Crystal & Space group & Functional & Result \\
\hline
NiPtFe2 & I4/mmm & DFT (r2SCAN) & density of states within about 0.2 eV of the Fermi level 0.564 states/eV per atom; mean Fermi velocity 5.201 10⁵ m/s; spin polarisation near the Fermi level -54.93 %; largest spin moment on one atom 3.196 μB \\
C & P43212 & SCC-DFTB (tight binding) & energy relative to the P63/mmc structure 1021 meV/atom \\